Simulation summary

Calculations on InAl2NAs2 (space group Immm) with HSE06 (remark: without LO-TO splitting) yield a highest zone-center phonon frequency of 372 cm-1.